Simulation summary

Calculations on a (101̄0) surface slab of TaCrAlC (about 8 Å thick (on the ordered crystal's own axes), with Si for the outermost Al) with DFT (PBEsol) (remark: doubtful) yield a net magnetization of 0.1 μB per atom.